Q: What does HSE06 hybrid DFT give for K₃ClBr₂ (P3̄m1, no. 164)?
A: The calculated energy band gap is 5.62 eV.

Task: estimate the DFT (PBEsol) result for MgMoMn₂B₄ (Pmmm, no. 47).
Answer: bulk modulus B 197 GPa

Q: What does DFT (PBEsol) give for Al₄Bi₃Sb (I4mm, no. 107) (remark: without LO-TO splitting)?
A: The highest optical phonon frequency at Γ is 308 cm^-1.

Task: estimate the r2SCAN meta-GGA result for In₃AlP₂Sb₂ (P3m1, no. 156) ((101̄0) in-plane biaxial strain of -0.5%).
Answer: 589 nm reflectivity 35.59 %, 589 nm refractive index 3.906, Im(ñ) at 589 nm 0.434, 193 nm refractive index 1.131 and Im(ñ) at 193 nm 2.357